First-principles data

compound  symmetry  functional  Tc within anisotropic Migdal-Eliashberg theory at the r2SCAN level [K]
Tc4GeSi  P4/mmm  anisotropic Eliashberg theory in r2SCAN  1.4
Zr6ON2  Pnnm  anisotropic Eliashberg theory in r2SCAN  5.0